Computed values

Formula; Case; Method; Remark; Result
clean (100) surface of germanium with p(2×2) ordering of buckled dimers; O atom (bonded to Mo) of intact adsorbed MoO2Cl2, coverage 0.78 per nm²; r2SCAN ΔSCF on r2SCAN+rVV10 geometries; "its lab check passed, but had no case like this; less sure, as electrons probably drifted into a level that the hole pulls down"; core-level O 1s binding energy (from the vacuum level of the adsorbate-free surface, calibrated to one measured line) 535.68 eV
clean (-111) face of HfO2 in the monoclinic phase; "surface O atom (bonded to 2 Hf, and to C of the adsorbate; level with the adsorbate-free surface's top heavy atom) beside intact adsorbed CO2, coverage 0.76 per nm²"; r2SCAN ΔSCF on r2SCAN+rVV10 geometries; its lab check passed, but had no case like this; "core-level O 1s binding energy (from the vacuum level of the adsorbate-free surface, calibrated to one measured line) 537.14 eV; core-level O 1s binding-energy shift (relative to the substrate's own line) 1.66 eV; initial-state part of the O 1s shift (relative to the substrate's own line) 0.79 eV; final-state (screening) part of the O 1s shift (relative to the substrate's own line) 0.87 eV"
(0001) face of ruthenium with 25% of its hcp hollows filled by oxygen in a 2×2 superstructure; "O atom (bonded to H and C, and to Ru of the surface; donating an H bond to O) of intact adsorbed iPrOH, coverage 0.99 per nm²"; r2SCAN ΔSCF on r2SCAN+rVV10 geometries; -; core-level O 1s binding energy (from the Fermi level, calibrated to one measured line) 532.94 eV
α-cristobalite SiO2(101) with a surface OCH3 density of 4.9 nm⁻²; "surface O atom (bonded to C and Si; 1.3 Å below the surface's top heavy atom; one of 4 alike)"; HSE06 ΔSCF on r2SCAN+rVV10 geometries; its lab check passed, but had no case like this; "core-level O 1s binding energy (from the vacuum level, calibrated to one measured line) 537.08 eV; core-level O 1s binding-energy shift (relative to the substrate's own line) 0.28 eV"
amorphous Al2O3 with 7.2 F per nm²; O atom (bonded to C) of intact adsorbed CoCp(CO)2, coverage 0.90 per nm²; HSE06 ΔSCF on r2SCAN+rVV10 geometries; "its lab check passed, but had no case like this; one small patch, and a learned potential made the glass; the surface is metastable, as it has a lower form; a bond of the surface opens"; "core-level O 1s binding energy (from the vacuum level of the adsorbate-free surface, calibrated to one measured line) 539.78 eV; core-level O 1s binding-energy shift (relative to the substrate's own line) 2.06 eV"
hydroxylated monoclinic ZrO2(-111), with 2.3 terminal OH, 2.3 bridging OH and 2.3 H2O per nm²; "surface O atom (bonded to 2 H and Zr; donating an H bond to O; level with the surface's top heavy atom; one of 3 alike)"; HSE06 ΔSCF on r2SCAN+rVV10 geometries; its lab check passed, but had no case like this; "core-level O 1s binding energy (from the vacuum level, calibrated to one measured line) 537.94 eV; core-level O 1s binding-energy shift (relative to the substrate's own line) 3.44 eV"
orthorhombic Hf0.5Zr0.5O2 capacitor with TiN(111) electrodes; "O atom (bonded to 2 Ti at 2.12 to 2.32 Å and 2 Zr at 2.13 to 2.17 Å; 2.9 Å from the defect's centre; 1.6 Å into the orthorhombic Hf0.5Zr0.5O2 from the electrode's outer plane that the polarization points towards) at Al on Ti's site (in the electrode's outer plane that the polarization points towards) in a stack"; PBEsol ΔSCF on r2SCAN geometries; "atoms' shifts narrowly missed their lab check; one small model of the interface; includes a wider rearrangement of the stack; atoms move off their sites; the stack's own moments are left out; the oxide's binding energies are probably too high"; core-level O 1s binding energy (from the Fermi level, calibrated to one measured line) 531.07 eV
Mo(110) surface with a 1/2 ML (2×1) oxygen overlayer in threefold sites; "surface O atom (bonded to 3 Mo, and to W of the adsorbate; 0.1 Å above the adsorbate-free surface's top heavy atom) beside intact adsorbed WF6, coverage 0.89 per nm²"; r2SCAN ΔSCF on r2SCAN+rVV10 geometries; its lab check passed, but had no case like this; core-level O 1s binding energy (from the Fermi level, calibrated to one measured line) 531.27 eV
gaseous triisopropoxoaluminium (Al(OiPr)3); "O atom (bonded to C and Al; one of 3 alike), isolated molecule"; PBEsol ΔSCF on r2SCAN+rVV10 geometries; its lab check passed, but lacked some of these elements; "core-level O 1s binding energy (from the vacuum level, calibrated to one measured line) 537.04 eV; core-level O 1s binding-energy shift (relative to O bonded to 2 H in gaseous H2O) -2.86 eV"
chlorinated rutile TiO2(110), with 2.6 terminal Cl and 2.6 bridging Cl per nm²; "surface O atom (bonded to 3 Ti; 2.4 Å below the surface's top heavy atom; one of 12 alike)"; r2SCAN ΔSCF on r2SCAN+rVV10 geometries; its lab check passed, but had no case like this; "core-level O 1s binding energy (from the vacuum level, calibrated to one measured line) 536.58 eV; core-level O 1s binding-energy shift (relative to the substrate's own line) 0.01 eV; initial-state part of the O 1s shift (relative to the substrate's own line) -0.11 eV; final-state (screening) part of the O 1s shift (relative to the substrate's own line) 0.12 eV"
hydroxyl-covered hexagonal La2O3(0001) bearing 10.0 OH groups per square nanometer; "surface O atom (bonded to 3 La, and to Mo of the adsorbate; 0.7 Å below the adsorbate-free surface's top heavy atom) beside the adsorbed product of the step O-H* + MoO2Cl2 → O-MoO2Cl* + HCl, coverage 0.83 per nm²"; HSE06 ΔSCF on r2SCAN+rVV10 geometries; "its lab check passed, but had no case like this; one of several forms of this termination; the surface is metastable, as it has a lower form; the product may have lower forms; a little less sure, as it converged slowly"; core-level O 1s binding energy (from the vacuum level of the adsorbate-free surface, calibrated to one measured line) 534.08 eV
amorphous HfO2 film with TaN(001) top and bottom electrodes; "O atom (bonded to 1 Ta at 2.03 Å and 2 Hf at 2.07 to 2.11 Å; 1.9 Å into the amorphous HfO2 from the electrode's outer plane) in a stack"; r2SCAN ΔSCF; "atoms' shifts narrowly missed their lab check; one small model of the interface; the oxide's binding energies are probably too high"; core-level O 1s binding energy (from the Fermi level, calibrated to one measured line) 531.08 eV
monoclinic HfO2(010) sandwiched between W(110) electrodes with 5.6 additional O atoms/nm²; "O atom (bonded to 3 Hf at 2.06 to 2.15 Å; 4.6 Å into the monoclinic HfO2(010) from the electrode's outer plane) in a stack"; LAK ΔSCF on r2SCAN geometries; "atoms' shifts narrowly missed their lab check; one small model of the interface; the oxide's binding energies are probably too high"; core-level O 1s binding energy (from the Fermi level, calibrated to one measured line) 530.79 eV
OH-terminated amorphous InGaZnO4 (6.9 OH nm⁻²); "surface O atom (bonded to 2 H and In; donating an H bond to Cl, donating an H bond to O; 0.2 Å above the adsorbate-free surface's top heavy atom) beside intact adsorbed BCl3, coverage 0.86 per nm²"; PBEsol ΔSCF on r2SCAN+rVV10 geometries; "its lab check passed, but had no case like this; one small patch, and a learned potential made the glass; the surface is metastable, as it has a lower form; a bond of the surface opens"; "core-level O 1s binding energy (from the vacuum level of the adsorbate-free surface, calibrated to one measured line) 538.30 eV; core-level O 1s binding-energy shift (relative to the substrate's own line) 3.66 eV"
Si(100)-(2×1), with one OH and one H on each dimer, and every OH on the same side of the row; "surface O atom (bonded to H, and to Si of the adsorbate; donating an H bond to O; 1.8 Å above the adsorbate-free surface's top heavy atom) beside reacted SiHCl3 (split into Cl2H2OSi (with OH from the slab, with no bond to the surface) and Cl (on Si)), coverage 0.85 per nm²"; HSE06 ΔSCF on r2SCAN+rVV10 geometries; "its lab check passed, but had no case like this; other products may be lower"; core-level O 1s binding energy (from the vacuum level of the adsorbate-free surface, calibrated to one measured line) 536.77 eV
clean NiAl(110) surface; "O atom (bonded to C; O-C 1.15 Å; one of 2 alike) of intact adsorbed Co(CO)3(NO), coverage 1.08 per nm²"; PBEsol ΔSCF on r2SCAN+rVV10 geometries; its lab check passed, but had no case like this; core-level O 1s binding energy (from the Fermi level, calibrated to one measured line) 532.48 eV
β-Si3N4(0001) with 6.0 F and 6.0 NH per nm²; "O atom (in C4H12HfO4; bonded to C and Hf; accepting an H bond from N) of reacted Hf(OMe)4 (turned into C4H12FHfO4 (with F from the slab, on Si)), coverage 0.67 per nm²"; PBEsol ΔSCF on r2SCAN+rVV10 geometries; "its lab check passed, but had no case like this; other products may be lower"; core-level O 1s binding energy (from the vacuum level of the adsorbate-free surface, calibrated to one measured line) 536.65 eV
bare Rh(111); "O atom (in C4H10AlO; bonded to C and Al, and to Rh of the surface) of reacted AlMe2(OiPr) (split into C4H10AlO (on Rh) and CH3 (on Rh)), coverage 1.01 per nm²"; PBEsol ΔSCF on r2SCAN+rVV10 geometries; "its lab check passed, but had no case like this; other products may be lower"; core-level O 1s binding energy (from the Fermi level, calibrated to one measured line) 531.06 eV
Ir(111), with a quarter layer of O in fcc hollows (2×2); "surface O atom (bonded to 2 Si of the adsorbate; 1.8 Å above the adsorbate-free surface's top heavy atom) beside reacted Si2Cl6 (split into Cl2Si (on Ir and O), Cl3OSi (with O from the slab, on Ir) and Cl (on Ir)), coverage 0.98 per nm²"; r2SCAN ΔSCF on r2SCAN+rVV10 geometries; "its lab check passed, but had no case like this; other products may be lower"; core-level O 1s binding energy (from the Fermi level, calibrated to one measured line) 531.83 eV
clean AlN(10-10) surface; "O atom (in C2H3O2; bonded to C, and to Al of the surface; one of 2 alike) of reacted acetic acid (split into C2H3O2 (on Al) and H (on N)), coverage 1.08 per nm²"; HSE06 ΔSCF on r2SCAN+rVV10 geometries; "its lab check passed, but had no case like this; other products may be lower"; core-level O 1s binding energy (from the vacuum level of the adsorbate-free surface, calibrated to one measured line) 537.86 eV
clean Cu(111) surface; "O atom (in C8H8O2Ru; bonded to C; one of 2 alike) of reacted tricarbonyl(1,3-cyclohexadiene)ruthenium (split into C8H8O2Ru (on Cu) and CO (on Cu)), coverage 1.14 per nm²"; RPBE ΔSCF on r2SCAN+rVV10 geometries; "its lab check passed, but had no case like this; other products may be lower"; core-level O 1s binding energy (from the Fermi level, calibrated to one measured line) 531.98 eV
β-phase Ga2O3 (010) facet with a hydroxyl layer of 5.8 terminally bound and 5.8 bridge-bonded OH per nm²; "surface O atom (bonded to H and Ga, and to Hf of the adsorbate; accepting an H bond from O; 0.7 Å below the adsorbate-free surface's top heavy atom) beside the adsorbed product of the step O-H* + Hf(NMe2)4 → O-Hf(NMe2)3* + HNMe2, coverage 0.73 per nm²"; r2SCAN ΔSCF on r2SCAN+rVV10 geometries; "its lab check passed, but had no case like this; the product may have lower forms"; "core-level O 1s binding energy (from the vacuum level of the adsorbate-free surface, calibrated to one measured line) 536.37 eV; core-level O 1s binding-energy shift (relative to the substrate's own line) 0.63 eV; initial-state part of the O 1s shift (relative to the substrate's own line) -0.01 eV; final-state (screening) part of the O 1s shift (relative to the substrate's own line) 0.64 eV"